Relaxed structures from a DFT study of the P vacancy at the In core of the 30° Shockley partial in InP (F-43m)

They can include metastable forms and reference structures, such as a clean host or a free molecule. Learned potentials proposed many of the starting structures, and made any amorphous part.

The defect in the perfect supercell (In288P287, charge -3), relaxed in r2SCAN:
575
Lattice="21.7031 -20.4618 0 21.7031 20.4618 0 0 0 16.707" pbc="T T T"
P 21.708 -17.901 0.001
In 24.114 -17.05 0.002
P 16.88 -14.492 0
P 24.116 -14.492 0
In 19.288 -13.641 0
In 26.527 -13.636 0
P 12.055 -11.083 0.001
P 19.292 -11.08 0
In 14.466 -10.232 0
In 21.705 -10.227 -0.001
P 14.467 -7.671 0
In 9.64 -6.822 0.002
In 16.881 -6.82 -0.002
P 9.644 -4.263 0.002
P 38.645 -4.266 0.045
In 4.814 -3.413 0.004
In 12.055 -3.41 -0.001
P 4.822 -0.854 0.003
P 12.059 -0.853 -0.001
P 41.003 -0.852 -0.001
In 7.231 -0.002 0.001
In 43.398 -0.002 0.007
P 7.234 2.554 0
P 14.471 2.557 -0.001
In 9.646 3.41 0.001
In 16.883 3.417 -0.001
P 9.645 5.96 -0.001
P 16.877 5.969 0.006
P 24.114 5.968 0.001
In 12.057 6.826 0.004
In 19.286 6.831 0.007
P 19.282 9.384 0.017
P 26.522 9.376 0.005
In 14.484 10.216 0.04
In 21.69 10.238 0.012
In 28.933 10.227 0.001
P 14.49 12.726 0.043
P 21.693 12.794 0.019
P 28.932 12.788 0.005
In 24.1 13.643 0.011
In 16.858 13.653 0.04
P 24.109 16.201 0.009
In 19.307 17.041 0.041
P 34.929 -4.237 1.832
In 30.301 -3.46 1.919
In 32.653 -0.121 1.923
P 32.581 -7.656 2.048
P 27.818 -4.256 2.041
P 30.195 -0.888 2.032
P 37.369 -0.882 2.049
P 32.576 2.482 2.045
In 20.487 -17.059 2.086
P 20.497 -14.496 2.087
P 27.737 -14.491 2.087
In 15.669 -13.648 2.086
In 22.907 -13.64 2.087
P 15.672 -11.084 2.088
P 22.911 -11.081 2.087
P 30.154 -11.077 2.082
In 18.084 -10.231 2.087
In 25.326 -10.223 2.084
In 32.569 -10.196 2.074
P 10.847 -7.673 2.091
P 18.086 -7.671 2.087
P 25.329 -7.667 2.082
In 13.259 -6.821 2.088
In 20.501 -6.818 2.085
In 27.751 -6.81 2.069
In 35.01 -6.76 2.083
P 6.024 -4.262 2.095
P 13.261 -4.262 2.088
P 20.504 -4.259 2.084
In 37.332 -3.471 2.085
In 8.435 -3.411 2.091
In 15.674 -3.409 2.085
In 22.924 -3.41 2.078
P 1.211 -0.851 2.095
P 8.44 -0.854 2.09
P 15.677 -0.852 2.086
P 22.92 -0.85 2.078
In 3.615 0.002 2.093
In 10.852 0 2.089
In 18.091 0.004 2.084
In 25.344 -0.007 2.065
In 39.76 -0.023 2.076
P 39.787 2.548 2.084
P 3.622 2.56 2.09
P 10.853 2.554 2.09
P 18.087 2.56 2.09
P 25.327 2.555 2.078
In 6.031 3.416 2.088
In 13.265 3.412 2.09
In 20.5 3.415 2.086
In 27.748 3.394 2.066
In 34.962 3.392 2.072
P 13.265 5.962 2.093
P 20.493 5.972 2.096
P 27.733 5.96 2.083
P 34.963 5.961 2.086
In 8.446 6.834 2.085
In 15.682 6.808 2.112
In 22.906 6.824 2.09
In 30.147 6.811 2.082
P 15.683 9.348 2.132
P 22.901 9.382 2.101
P 30.139 9.374 2.09
In 18.079 10.238 2.116
In 25.312 10.231 2.094
In 32.55 10.227 2.088
P 18.089 12.787 2.126
P 25.313 12.79 2.1
In 20.488 13.646 2.117
In 27.722 13.642 2.094
P 20.526 16.201 2.133
In 22.92 17.05 2.115
In 33.842 -3.467 4.021
In 31.385 -6.814 4.134
P 31.391 -4.263 4.107
In 26.587 -3.42 4.122
P 26.555 -0.858 4.146
P 33.774 -0.89 4.108
In 28.989 -0.035 4.113
In 36.177 -0.035 4.136
P 28.952 2.534 4.148
In 31.377 3.361 4.127
P 21.701 -17.906 4.176
In 24.11 -17.052 4.177
P 16.878 -14.5 4.174
P 24.116 -14.493 4.175
In 19.287 -13.646 4.175
In 26.529 -13.635 4.174
P 12.053 -11.088 4.176
P 19.292 -11.084 4.175
P 26.533 -11.079 4.172
In 14.464 -10.235 4.176
In 21.705 -10.229 4.174
In 28.95 -10.218 4.167
P 14.466 -7.674 4.176
P 21.708 -7.67 4.172
P 28.955 -7.666 4.16
In 9.639 -6.821 4.179
In 16.878 -6.821 4.174
In 24.126 -6.815 4.167
P 9.643 -4.262 4.181
P 16.88 -4.262 4.173
P 24.149 -4.257 4.155
P 38.57 -4.258 4.207
In 4.824 -3.41 4.192
In 12.055 -3.41 4.178
In 19.294 -3.408 4.168
P 4.826 -0.851 4.182
P 12.06 -0.853 4.177
P 40.987 -0.854 4.175
P 19.296 -0.849 4.172
In 7.234 0.003 4.179
In 14.472 0.002 4.176
In 21.713 0.003 4.165
In 43.392 -0.007 4.178
P 36.171 2.54 4.163
P 7.238 2.56 4.178
P 14.472 2.556 4.179
P 21.705 2.562 4.174
In 9.649 3.419 4.177
In 16.887 3.408 4.187
In 24.121 3.409 4.165
In 38.575 3.395 4.169
P 31.353 5.938 4.159
P 9.65 5.972 4.175
P 16.885 5.959 4.203
P 24.111 5.969 4.178
In 12.062 6.837 4.176
In 19.292 6.827 4.191
In 26.526 6.816 4.169
In 33.757 6.809 4.17
P 12.058 9.387 4.173
P 19.289 9.38 4.206
P 26.52 9.377 4.181
In 21.696 10.235 4.196
In 28.931 10.231 4.175
In 14.47 10.253 4.197
P 14.46 12.799 4.206
P 21.7 12.791 4.207
P 28.93 12.791 4.182
In 24.107 13.641 4.195
In 16.868 13.65 4.208
P 24.123 16.199 4.206
In 19.271 17.046 4.199
In 27.754 -6.817 6.248
P 27.758 -4.26 6.232
P 34.943 -4.246 6.248
In 22.924 -3.411 6.236
In 30.194 -3.426 6.199
P 22.921 -0.852 6.248
P 30.159 -0.863 6.226
In 25.344 -0.008 6.233
In 32.586 -0.042 6.2
P 32.56 2.533 6.235
P 25.328 2.553 6.248
In 27.748 3.394 6.235
In 34.969 3.389 6.25
In 30.146 6.811 6.24
In 20.488 -17.058 6.265
P 20.497 -14.496 6.264
P 27.735 -14.491 6.263
In 15.67 -13.651 6.261
In 22.907 -13.641 6.263
P 15.671 -11.087 6.263
P 22.912 -11.082 6.262
P 30.148 -11.077 6.261
In 18.083 -10.234 6.262
In 25.327 -10.226 6.26
In 32.564 -10.212 6.263
P 10.848 -7.673 6.266
P 18.085 -7.673 6.261
P 25.33 -7.669 6.255
P 32.557 -7.663 6.254
In 13.26 -6.821 6.264
In 20.499 -6.82 6.258
In 34.974 -6.797 6.297
P 6.028 -4.263 6.281
P 13.264 -4.262 6.265
P 20.504 -4.261 6.251
In 8.437 -3.409 6.272
In 15.677 -3.409 6.263
In 37.358 -3.424 6.298
P 1.2 -0.853 6.27
P 8.443 -0.851 6.267
P 15.68 -0.852 6.264
P 37.369 -0.857 6.256
In 3.608 -0.002 6.268
In 10.854 0.005 6.266
In 18.094 0.002 6.265
In 39.774 -0.014 6.265
P 3.617 2.558 6.266
P 10.856 2.561 6.265
P 18.091 2.558 6.276
P 39.784 2.553 6.263
In 6.028 3.414 6.265
In 13.267 3.421 6.266
In 20.504 3.415 6.267
P 13.264 5.975 6.268
P 20.497 5.972 6.281
P 27.734 5.959 6.252
P 34.964 5.958 6.258
In 8.445 6.832 6.263
In 15.674 6.842 6.283
In 22.909 6.823 6.272
P 15.664 9.395 6.299
P 22.903 9.381 6.286
P 30.14 9.375 6.258
In 18.075 10.246 6.293
In 25.315 10.229 6.274
In 32.55 10.229 6.262
P 18.07 12.8 6.309
P 25.313 12.788 6.285
In 20.479 13.647 6.294
In 27.723 13.64 6.275
P 20.478 16.205 6.301
In 22.888 17.048 6.286
P 12.055 -11.082 8.349
In 21.702 -10.232 8.349
P 21.702 -7.673 8.346
P 28.942 -7.668 8.345
In 24.119 -6.821 8.341
P 16.886 -4.261 8.349
P 24.109 -4.263 8.329
P 31.353 -4.259 8.318
In 19.303 -3.411 8.344
In 26.529 -3.416 8.31
P 19.303 -0.853 8.349
P 26.534 -0.855 8.325
P 33.757 -0.857 8.319
In 21.72 -0.002 8.342
In 28.958 -0.013 8.319
P 28.942 2.553 8.327
P 36.167 2.553 8.348
In 24.129 3.404 8.343
In 31.354 3.413 8.312
P 31.346 5.976 8.332
In 26.534 6.811 8.347
In 33.76 6.817 8.344
P 21.7 -17.906 8.355
In 24.108 -17.054 8.354
P 16.877 -14.497 8.351
P 24.115 -14.494 8.352
In 19.287 -13.646 8.352
In 26.527 -13.637 8.352
P 19.29 -11.085 8.351
P 26.529 -11.081 8.35
In 14.466 -10.232 8.351
In 28.945 -10.221 8.352
P 14.468 -7.671 8.352
In 9.643 -6.822 8.356
In 16.881 -6.82 8.35
In 31.365 -6.812 8.352
P 9.649 -4.263 8.357
P 38.54 -4.246 8.422
In 4.804 -3.413 8.366
In 12.059 -3.408 8.354
In 33.783 -3.426 8.407
P 4.821 -0.854 8.356
P 12.062 -0.851 8.353
P 40.983 -0.853 8.362
In 7.231 0.001 8.354
In 14.475 0.006 8.351
In 36.168 -0.017 8.353
In 43.389 -0.007 8.359
P 7.237 2.558 8.353
P 14.474 2.561 8.353
P 21.712 2.556 8.351
In 9.648 3.418 8.353
In 16.883 3.428 8.361
In 38.575 3.399 8.354
P 9.648 5.972 8.353
P 16.875 5.985 8.376
P 24.119 5.964 8.354
In 12.06 6.839 8.356
In 19.287 6.838 8.369
P 12.055 9.389 8.36
P 19.276 9.394 8.388
P 26.526 9.372 8.358
In 21.688 10.241 8.374
In 28.937 10.224 8.351
In 14.462 10.271 8.391
P 14.439 12.824 8.421
P 21.682 12.798 8.39
P 28.936 12.785 8.358
In 24.093 13.642 8.372
In 16.854 13.66 8.401
P 24.095 16.201 8.379
In 19.251 17.046 8.394
In 20.488 -17.058 10.445
P 20.495 -14.496 10.441
P 27.734 -14.494 10.44
In 15.672 -13.641 10.439
In 22.905 -13.643 10.441
P 15.673 -11.079 10.439
P 22.905 -11.085 10.438
P 30.144 -11.08 10.442
In 10.85 -10.234 10.44
In 18.085 -10.229 10.439
In 25.319 -10.23 10.438
P 10.851 -7.673 10.443
P 18.087 -7.67 10.438
P 25.314 -7.675 10.431
P 32.551 -7.661 10.448
In 13.262 -6.82 10.441
In 20.502 -6.819 10.436
In 27.732 -6.818 10.433
P 6.027 -4.265 10.447
P 13.267 -4.261 10.441
P 20.504 -4.261 10.434
P 27.703 -4.263 10.402
In 8.436 -3.411 10.444
In 15.681 -3.408 10.438
In 22.922 -3.412 10.428
In 30.129 -3.424 10.403
P 1.201 -0.856 10.445
P 8.442 -0.853 10.442
P 15.681 -0.851 10.439
P 22.921 -0.853 10.431
P 30.148 -0.855 10.404
P 37.363 -0.853 10.449
In 3.609 -0.004 10.444
In 10.853 0.004 10.44
In 18.096 0.003 10.437
In 25.343 -0.01 10.425
In 32.562 0.022 10.403
P 3.617 2.555 10.441
P 10.856 2.559 10.44
P 18.092 2.559 10.442
P 25.331 2.552 10.431
P 32.544 2.589 10.403
P 39.784 2.556 10.444
In 6.027 3.412 10.441
In 13.268 3.42 10.441
In 20.506 3.414 10.44
In 27.75 3.396 10.427
In 34.963 3.411 10.436
P 13.266 5.972 10.442
P 20.499 5.97 10.449
P 27.736 5.96 10.436
P 34.964 5.977 10.434
In 8.444 6.83 10.444
In 22.912 6.821 10.444
In 30.149 6.813 10.432
P 30.143 9.376 10.441
In 25.317 10.227 10.447
In 27.725 13.637 10.447
In 32.558 -10.206 10.452
In 34.958 -6.755 10.54
In 37.311 -3.424 10.541
In 39.765 -0.011 10.454
In 15.666 6.865 10.463
P 15.645 9.421 10.497
P 22.906 9.378 10.454
In 18.057 10.267 10.476
P 18.037 12.822 10.512
P 25.315 12.786 10.453
In 20.452 13.656 10.478
P 20.444 16.213 10.501
In 22.861 17.046 10.467
P 34.882 -4.204 10.595
P 21.702 -17.908 12.531
In 24.108 -17.056 12.529
P 16.882 -14.483 12.527
P 24.112 -14.497 12.528
In 19.291 -13.637 12.529
In 26.522 -13.642 12.528
P 12.056 -11.081 12.529
P 19.292 -11.077 12.528
P 26.519 -11.089 12.526
In 14.468 -10.231 12.53
In 21.705 -10.227 12.528
In 28.934 -10.228 12.532
P 14.469 -7.671 12.53
P 21.704 -7.67 12.525
P 28.922 -7.68 12.518
In 9.642 -6.822 12.532
In 16.882 -6.819 12.528
In 24.121 -6.818 12.524
In 31.341 -6.805 12.544
P 9.646 -4.263 12.531
P 16.885 -4.261 12.527
P 24.12 -4.261 12.519
P 31.302 -4.264 12.464
In 4.813 -3.413 12.533
In 12.058 -3.409 12.529
In 19.3 -3.409 12.524
In 26.547 -3.417 12.516
P 4.822 -0.855 12.532
P 12.06 -0.852 12.529
P 19.3 -0.851 12.525
P 26.544 -0.856 12.512
P 40.99 -0.852 12.537
P 33.743 -0.803 12.464
In 7.231 -0.001 12.53
In 14.473 0.004 12.527
In 21.717 -0.001 12.521
In 28.977 -0.026 12.519
In 36.152 0.005 12.544
P 28.948 2.545 12.514
P 7.236 2.555 12.529
P 14.472 2.559 12.529
P 21.71 2.558 12.527
P 36.172 2.578 12.521
In 9.647 3.415 12.528
In 16.884 3.418 12.528
In 24.128 3.405 12.522
In 31.363 3.398 12.518
In 38.578 3.414 12.534
P 9.649 5.967 12.53
P 16.88 5.972 12.535
P 24.117 5.966 12.531
P 31.349 5.967 12.523
In 12.062 6.835 12.53
In 19.29 6.833 12.537
In 26.532 6.813 12.526
In 33.76 6.817 12.527
P 12.055 9.379 12.535
P 19.283 9.386 12.548
P 26.525 9.375 12.535
In 21.691 10.238 12.542
In 28.936 10.226 12.531
P 28.935 12.787 12.535
In 24.099 13.639 12.541
P 24.108 16.197 12.538
In 21.688 20.451 12.533
In 14.435 10.342 12.592
P 21.691 12.793 12.55
In 16.788 13.704 12.602
In 19.17 17.046 12.596
P 38.442 -4.205 12.703
P 14.367 12.895 12.699
In 33.733 -3.388 12.868
In 20.508 -17.031 14.62
P 20.507 -14.474 14.618
P 27.718 -14.511 14.617
In 15.673 -13.642 14.618
In 22.916 -13.63 14.618
P 15.674 -11.079 14.618
P 22.912 -11.075 14.617
P 30.115 -11.119 14.617
In 18.086 -10.229 14.618
In 25.326 -10.223 14.617
In 32.526 -10.249 14.618
P 10.849 -7.672 14.621
P 18.087 -7.67 14.617
P 25.321 -7.67 14.612
P 32.515 -7.739 14.603
In 13.261 -6.821 14.619
In 20.502 -6.818 14.615
In 27.742 -6.815 14.613
P 6.025 -4.264 14.622
P 13.264 -4.262 14.618
P 20.504 -4.26 14.614
P 27.744 -4.261 14.603
In 30.2 -3.468 14.618
In 8.435 -3.411 14.62
In 15.678 -3.409 14.616
In 22.923 -3.411 14.61
P 1.202 -0.855 14.623
P 8.441 -0.854 14.619
P 15.679 -0.851 14.616
P 22.92 -0.852 14.61
P 30.186 -0.88 14.586
P 37.422 -0.788 14.605
In 3.607 -0.007 14.621
In 10.852 0.002 14.617
In 18.093 0.003 14.614
In 25.344 -0.01 14.604
In 32.629 -0.028 14.621
In 39.795 0.034 14.62
P 3.611 2.55 14.619
P 10.853 2.556 14.617
P 18.089 2.559 14.617
P 25.33 2.553 14.61
P 32.558 2.552 14.605
P 39.811 2.597 14.62
In 6.02 3.4 14.618
In 13.265 3.416 14.618
In 20.503 3.414 14.616
In 27.751 3.396 14.605
In 34.965 3.405 14.616
P 13.263 5.967 14.62
P 20.496 5.971 14.624
P 27.735 5.961 14.614
P 34.966 5.973 14.615
In 8.425 6.804 14.618
In 15.672 6.836 14.621
In 22.909 6.823 14.62
In 30.148 6.812 14.614
P 15.666 9.381 14.632
P 22.903 9.38 14.63
P 30.141 9.376 14.62
In 25.314 10.229 14.623
In 32.552 10.229 14.619
In 18.068 10.253 14.637
P 18.067 12.8 14.644
P 25.314 12.788 14.629
In 20.468 13.648 14.639
In 27.723 13.639 14.623
P 20.488 16.203 14.634
In 22.889 17.047 14.624
In 34.831 -6.565 14.852
In 37.095 -3.361 14.856
In 34.37 -3.835 15.676
P 31.624 -4.239 16.574
P 33.825 -1.109 16.582
P 26.528 -11.081 16.705
In 28.945 -10.217 16.702
P 21.705 -7.669 16.704
P 28.946 -7.668 16.698
In 24.123 -6.817 16.701
In 31.363 -6.763 16.655
P 16.883 -4.261 16.705
P 24.127 -4.26 16.699
In 19.299 -3.409 16.702
In 26.555 -3.421 16.691
P 19.298 -0.85 16.703
P 26.549 -0.857 16.688
In 14.471 0.003 16.705
In 21.715 0 16.698
In 28.986 -0.032 16.663
In 36.119 -0.027 16.658
P 28.951 2.541 16.689
P 21.707 2.559 16.704
P 36.171 2.553 16.701
In 24.124 3.407 16.697
In 31.369 3.391 16.694
In 38.573 3.403 16.704
P 31.35 5.96 16.703
In 26.529 6.815 16.703
In 33.76 6.815 16.704
P 12.06 9.367 16.705
